First-principles data

With HSE06 on r2SCAN geometries, we obtain for an O atom (neighbours Zn at 1.87 Å (which has 4 O), Zn at 1.87 Å (3 O), In at 2.05 Å (5 O); 2.54 Å from the defect) at an O vacancy (charge +2; the missing O was bonded to 1 In, 1 Ga and 1 Zn; nearest metals In at 2.1 Å, Zn at 2.2 Å, Ga at 2.4 Å, Zn at 2.9 Å and Zn at 3.0 Å) in amorphous InGaZnO4 (remark: such values missed their lab check; a learned potential made the glass) an electric quadrupole coupling constant C_Q of the O-17 nucleus of 5.39 MHz and a η_Q of 0.28.